Simulation summary

formula; space group; method; hole mass (harmonic mean over directions) [m_e]; shear modulus (Hill average) [GPa]; Young's modulus (Hill average) [GPa]; elastic constant C11 [GPa]; elastic constant C12 [GPa]
tetragonal BaPbF₄; P4/mmm, No. 123; PBEsol; 2.709; 24.62; 66.06; 103.3; 53.42